Simulation summary

* Sc₆Rh₇Al₁₆ (Fm3̄m, #225): r2SCAN+rVV10 ρ_calc 5.10 g/cm^3, energy relative to competing phases 5 meV atom⁻¹, cohesive energy (E_coh) 5.23 eV/atom, density of states at the Fermi level 0.48 per eV per atom
* Ta₂N₃ (P2₁/m, #11), spin polarisation off: r2SCAN meta-GGA ρ_calc 13.43 g/cm^3, cohesive energy (E_coh) 7.29 eV/atom, density of states at the Fermi level 0.319 per eV per atom
* inverse trirutile Mn₂TeO₆ (P4₂/mnm, #136): r2SCAN meta-GGA ρ_calc 5.69 g/cm^3, energy relative to competing phases 48 meV atom⁻¹, cohesive energy (E_coh) 4.52 eV/atom; vs observed: density = 5.72 g/cm³ (trirutile, powder, X-ray density)
* L10 CoPd: r2SCAN meta-GGA ρ_calc 10.46 g/cm^3, energy relative to competing phases 78 meV atom⁻¹, cohesive energy (E_coh) 4.35 eV/atom, density of states at the Fermi level 0.71 per eV per atom
* RbGe₃As₃ (Pnma, #62): r2SCAN meta-GGA ρ_calc 4.52 g/cm^3, energy relative to competing phases -9 meV atom⁻¹, cohesive energy (E_coh) 3.26 eV/atom
* PdSi₁₅C₁₆ (I4̄2m, #121): r2SCAN meta-GGA ρ_calc 3.55 g/cm^3, energy relative to competing phases 173 meV atom⁻¹, cohesive energy (E_coh) 6.25 eV/atom
* cubic Laves phase TaBe₂: r2SCAN meta-GGA ρ_calc 9.59 g/cm^3, cohesive energy (E_coh) 5.40 eV/atom, density of states at the Fermi level 0.412 per eV per atom; vs observed: density = 9.79 g/cm³ (powder, pycnometry)
* PbZnO₃ (R3̄, #148): r2SCAN+rVV10 ρ_calc 8.77 g/cm^3, energy relative to competing phases 29 meV atom⁻¹, cohesive energy (E_coh) 3.92 eV/atom
* EuPd₂Si₂ (I4/mmm, #139): r2SCAN meta-GGA ρ_calc 7.86 g/cm^3, energy relative to competing phases -45 meV atom⁻¹, cohesive energy (E_coh) 4.79 eV/atom, density of states at the Fermi level 0.75 per eV per atom
* BaGeF6 (R-3m): r2SCAN+U ρ_calc 4.87 g/cm^3, energy relative to competing phases -123 meV atom⁻¹; vs observed: density = 4.56 g/cm³
* MgFeSn₄ (I4/mcm, #140): r2SCAN meta-GGA ρ_calc 6.94 g/cm^3, energy relative to competing phases 141 meV atom⁻¹, cohesive energy (E_coh) 3.16 eV/atom, density of states at the Fermi level 0.26 per eV per atom
* Sc5Se7 (P-1): r2SCAN+rVV10 ρ_calc 4.67 g/cm^3, energy relative to competing phases 11 meV atom⁻¹, cohesive energy (E_coh) 5.30 eV/atom, density of states at the Fermi level 0.27 per eV per atom